Simulation summary

Task: estimate the PBE0-D3(BJ)/SMD//B3LYP-D4 result for the reaction in water of the HF₂⁻ anion with the silicon nitride model compound Si(NH₂)₃-NHSi(NH₂)₃ to break the Si–N bond (3 additional explicit water molecules, 1 M etchant, associative mechanism) (remark: this method missed its lab check).
Answer: ΔG(isolated reactants → Si–N cleavage TS4) at 25 °C 11.1 kJ/mol and G_rel of the product complex (25 °C, reference: infinitely separated reactants) -49.9 kJ/mol

Task: estimate the ωB97M-V/SMD//B3LYP-D4 result for the cleavage of the Ge–O bond by aqueous F⁻ in the GeF₃-OGe(OH)₃ cluster model of GeO₂ (3 additional explicit water molecules, 1 M etchant, associative mechanism) (remark: this method missed its lab check).
Answer: ΔG(isolated reactants → Ge–O cleavage TS4) at 25 °C -53.2 kJ/mol and G_rel of the product complex (25 °C, reference: infinitely separated reactants) -81.3 kJ/mol

Task: estimate the PBE0-D3(BJ)/SMD//B3LYP-D4 result for H₃PO₄-promoted Si–N hydrolysis of SiH₂(NH₂)-NHSiH₃ (H-rich nitride/polysilazane cluster model) in water (3 additional explicit water molecules, 1 M etchant, associative mechanism) (remark: this method missed its lab check; in ωB97M-V/SMD it lies below a neighboring minimum, so is no barrier from that side).
Answer: ΔG‡ of TS4 (H transfer) measured from the separated reactants at 25 °C -32.8 kJ/mol

Task: estimate the ωB97M-V/C-PCM//B3LYP-D4 result for the aqueous cleavage of the Si-N bond of Si(NH2)2F-NHSiH3 (a cluster model of silicon nitride) by HF2⁻ (2 further explicit waters, etchant at 1 mol/L, associative path) (remark: this method missed its lab check; in ωB97M-V/SMD it lies below a neighboring minimum, so is no barrier from that side).
Answer: ΔG‡ of TS4 (H transfer) measured from the separated reactants at 25 °C 17.6 kJ/mol

Task: estimate the LC-ωPBE-D3(BJ)/SMD//B3LYP-D4 result for Si nitride Si-N scission by H₃PO₄ (Si(NH₂)₂F-NH₂ cluster, aqueous phase) (3 additional explicit water molecules, 1 M etchant, associative mechanism) (remark: this method missed its lab check; in ωB97M-V/SMD it lies below a neighboring minimum, so is no barrier from that side).
Answer: ΔG‡ of TS4 (H transfer) measured from the separated reactants at 25 °C -65.4 kJ/mol

Q: What does ωB97M-V/SMD//B3LYP-D4 give for the aqueous cleavage of the B-N bond of B(OH)2-NHBH2 (a cluster model of boron nitride) by HF with H3O⁺ (extra explicit H2O: 3, etchant: 1 mol/L, preassociated, mechanism: associative) (remark: this method missed its lab check)?
A: The Gibbs energy ΔG of the fourth TS (boron–nitrogen bond cleavage and hydrogen transfer) relative to the separate reactants at 25 °C is 33.5 kJ/mol and the G_rel of the product complex (25 °C, reference: infinitely separated reactants) is -9.1 kJ/mol.

Q: What does LC-ωPBE-D3(BJ)/SMD//B3LYP-D4 give for the aqueous cleavage of the Si-N bond of Si(OH)2F-NHSiH3 (a cluster model of silicon nitride) by water (3 further explicit waters, in pure water, associative path) (remark: this method missed its lab check)?
A: The ΔG(isolated reactants → Si–N cleavage TS4) at 25 °C is 12.9 kJ/mol and the G_rel of the product complex (25 °C, reference: infinitely separated reactants) is -18.9 kJ/mol.

Task: estimate the PBE0-D3(BJ)/SMD//B3LYP-D4 result for aqueous-phase silicon–oxygen bond scission by HF₂⁻ in silicon oxynitride modeled as the SiF₃-OSi(NH₂)₃ cluster (3 additional explicit water molecules, 1 M etchant, associative mechanism) (remark: this method missed its lab check).
Answer: ΔG(isolated reactants → Si–O cleavage TS4) at 25 °C -12.6 kJ/mol, G_rel of the 4th intermediate (adduct, 25 °C, separated reactants as reference) -36.7 kJ/mol, Gibbs energy of the fifth transition state relative to the separated reactants (Si-F forms, 25 °C) -15.0 kJ/mol, Gibbs energy change from the separated reactants to the fifth intermediate (adduct) at 25 °C -59.2 kJ/mol, Gibbs energy of the sixth transition state relative to the separated reactants (4 H transfers, 25 °C) -15.0 kJ/mol and free energy of the sixth intermediate, an adduct, with respect to the isolated reactants at 25 °C -30.2 kJ/mol

Q: What does ωB97M-V/SMD//B3LYP-D4 give for Si nitride Si-N scission by HF (Si(NH₂)₂F-NHSiH₃ cluster, aqueous phase) (3 additional explicit water molecules, 1 M etchant, associative mechanism) (remark: this method missed its lab check; in ωB97M-V/SMD it lies below a neighboring minimum, so is no barrier from that side)?
A: The ΔG‡ of TS4 (H transfer) measured from the separated reactants at 25 °C is -41.2 kJ/mol.

Q: What does ωB97M-V/SMD//B3LYP-D4 give for Si–N hydrolysis of SiH₂(NH₂)-NHSiH₃ (H-rich nitride/polysilazane cluster model) in pure water (associative route in pure H₂O, 3 explicit waters in addition to the reactants) (remark: this method missed its lab check; no saddle was found, so a constrained structure stands in for it)?
A: The ΔG(isolated reactants → Si–N cleavage TS4) at 25 °C is 9.5 kJ/mol.

Task: estimate the ωB97M-V/SMD//B3LYP-D4 result for the aqueous cleavage of the Si-O bond of SiF-O at a corner of the cage Si4O6, whose other corners bear H (a cluster model of SiO2) by H3PO4 (3 additional explicit water molecules, 1 M etchant, associative mechanism) (remark: this method missed its lab check).
Answer: ΔG(isolated reactants → Si–O cleavage TS4) at 25 °C 23.4 kJ/mol and G_rel of the product complex (25 °C, reference: infinitely separated reactants) -57.3 kJ/mol

Task: estimate the PBE0-D3(BJ)/SMD//B3LYP-D4 result for the cleavage of the Ge–Ge bond in GeH(OH)₂-GeH₃ (Ge cluster model) by F⁻ in aqueous solution (3 additional explicit water molecules, 1 M etchant, associative mechanism) (remark: this method missed its lab check).
Answer: ΔG‡ of TS4 (H transfer) measured from the separated reactants at 25 °C 116.6 kJ/mol and G_rel of the product complex (25 °C, reference: infinitely separated reactants) 39.1 kJ/mol

Task: estimate the ωB97M-V/C-PCM//B3LYP-D4 result for the aqueous cleavage of the Si-N bond of Si(NHSiH3)2(NH2)-NHSiH3 (a cluster model of silicon nitride) by HF2⁻ (3 further explicit waters, etchant at 1 mol/L, associative path) (remark: this method missed its lab check).
Answer: ΔG(isolated reactants → Si–N cleavage TS4) at 25 °C 25.3 kJ/mol and G_rel of the product complex (25 °C, reference: infinitely separated reactants) -31.7 kJ/mol

Q: What does LC-ωPBE-D3(BJ)/SMD//B3LYP-D4 give for the wet-etch reaction in which aqueous HF₂⁻ breaks the Si-Si bond of silicon modeled as a Si(SiH₃)F₂-SiH₃ cluster (3 additional explicit water molecules, 1 M etchant, associative mechanism) (remark: this method missed its lab check; in ωB97M-V/SMD it lies below a neighboring minimum, so is no barrier from that side)?
A: The relative Gibbs energy of TS4 (2 H transfers, 25 °C, separated reactants taken as zero) is 42.2 kJ/mol.

Q: What does r2SCAN-D4/SMD//B3LYP-D4 give for Si nitride Si-N scission by H₃PO₄ (Si(NH₂)₃-NHSi(OH)₃ cluster, aqueous phase) (3 additional explicit water molecules, 1 M etchant, associative mechanism) (remark: this method missed its lab check)?
A: The ΔG(isolated reactants → Si–N cleavage TS4) at 25 °C is -42.8 kJ/mol and the G_rel of the product complex (25 °C, reference: infinitely separated reactants) is -63.6 kJ/mol.

Q: What does r2SCAN-D4/SMD//B3LYP-D4 give for the aqueous cleavage of the Si-N bond of Si(NH2)2(OH)-NHSiH3 (a cluster model of silicon nitride) by water (helped by NH4⁺) (3 additional explicit water molecules, 1 M etchant, associative mechanism) (remark: this method missed its lab check)?
A: The ΔG(isolated reactants → Si–N cleavage TS4) at 25 °C is -0.9 kJ/mol and the G_rel of the product complex (25 °C, reference: infinitely separated reactants) is -70.0 kJ/mol.

Q: What does ωB97M-V/SMD//B3LYP-D4 give for hydrolytic Si–N scission mediated by aqueous H₃PO₄ in a Si(NHSiH₃)₂F-NHSiH₃ cluster representing silicon nitride (3 additional explicit water molecules, 1 M etchant, associative mechanism) (remark: this method missed its lab check)?
A: The Gibbs free energy of TS4 (Si–O bond formation) relative to the separated reactants at 25 °C is 31.4 kJ/mol, the G_rel of the 4th intermediate (adduct, 25 °C, separated reactants as reference) is 7.5 kJ/mol, the ΔG (separated reactants → TS5, H transfer, T = 25 °C) is 9.8 kJ/mol, the Gibbs energy change from the separated reactants to the fifth intermediate (adduct) at 25 °C is -8.2 kJ/mol, the Gibbs energy of the sixth transition state relative to the separated reactants (Si-O breaks and H transfer, 25 °C) is 37.4 kJ/mol and the free energy of the sixth intermediate, an adduct, with respect to the isolated reactants at 25 °C is 13.3 kJ/mol.

Task: estimate the r2SCAN-D4/SMD//B3LYP-D4 result for the nucleophilic cleavage by F⁻ of the Si–N bond in the Si(NH₂)₂F-NHSiH₃ cluster model of Si3N4 in aqueous media (4 additional explicit water molecules, 1 M etchant, associative mechanism) (remark: this method missed its lab check; in ωB97M-V/SMD it lies below a neighboring minimum, so is no barrier from that side).
Answer: ΔG‡ of TS4 (H transfer) measured from the separated reactants at 25 °C 22.7 kJ/mol

Q: What does PBE0-D3(BJ)/SMD//B3LYP-D4 give for the aqueous cleavage of the Si-O bond of Si(NH2)(OH)2-OSiH3 (a cluster model of silicon oxynitride) by acid hydrolysis with H3O⁺ (3 further explicit waters, etchant at 1 mol/L, associative path) (remark: this method missed its lab check)?
A: The ΔG(isolated reactants → Si–O cleavage TS4) at 25 °C is 24.7 kJ/mol and the G_rel of the product complex (25 °C, reference: infinitely separated reactants) is 3.6 kJ/mol.

Q: What does PBE0-D3(BJ)/SMD//B3LYP-D4 give for the aqueous cleavage of the Si-O bond of SiF3-OAs(OH)2 (a cluster model of arsenic-doped oxide) by acid hydrolysis with H3O⁺ (3 further explicit waters, etchant at 1 mol/L, associative path) (remark: this method missed its lab check; probably too high, as the hydronium must stay beside the bond)?
A: The ΔG(isolated reactants → Si–O cleavage TS4) at 25 °C is 52.7 kJ/mol and the G_rel of the product complex (25 °C, reference: infinitely separated reactants) is 31.4 kJ/mol.

Task: estimate the DLPNO-CCSD(T)/CBS//B3LYP-D4 plus ωB97M-V/SMD solvation result for the aqueous cleavage of the Si-N bond of Si(NH2)2F-NHSiH3 (a cluster model of silicon nitride) by HF with H3O⁺ (3 further explicit waters, etchant at 1 mol/L, its parts already together, associative path) (remark: this method missed its lab check).
Answer: relative Gibbs energy of TS4 (2 H transfers, 25 °C, separated reactants taken as zero) -89.3 kJ/mol, G_rel of the 4th intermediate (adduct, 25 °C, separated reactants as reference) -152.4 kJ/mol, ΔG of TS5 (Si–N cleavage) vs. separated reactants at 25 °C -127.1 kJ/mol and G_rel of the product complex (25 °C, reference: infinitely separated reactants) -166.1 kJ/mol

Task: estimate the r2SCAN-D4/SMD//B3LYP-D4 result for Si nitride Si-N scission by NH₃ (Si(NH₂)₂(OH)-NHSiH₃ cluster, aqueous phase) (3 additional explicit water molecules, 1 M etchant, associative mechanism) (remark: this method missed its lab check).
Answer: ΔG(isolated reactants → Si–N cleavage TS4) at 25 °C 74.9 kJ/mol and G_rel of the product complex (25 °C, reference: infinitely separated reactants) 4.5 kJ/mol

Q: What does ωB97M-V/C-PCM//B3LYP-D4 give for Si-N bond breaking by H₃PO₄(aq) in a cluster model of polysilazane or H-rich silicon nitride (SiH(NH₂)₂-NHSiH₃) (3 additional explicit water molecules, 1 M etchant, associative mechanism) (remark: this method missed its lab check; in ωB97M-V/SMD it lies below a neighboring minimum, so is no barrier from that side)?
A: The ΔG‡ of TS4 (H transfer) measured from the separated reactants at 25 °C is -44.3 kJ/mol.

Q: What does LC-ωPBE-D3(BJ)/SMD//B3LYP-D4 give for the aqueous cleavage of the Si-O bond of SiF3-OSi(OH)2F (a cluster model of SiO2) by HF (3 further explicit waters, etchant at 1 mol/L, associative path) (remark: this method missed its lab check)?
A: The ΔG(isolated reactants → Si–O cleavage TS4) at 25 °C is 15.2 kJ/mol and the G_rel of the product complex (25 °C, reference: infinitely separated reactants) is 8.3 kJ/mol.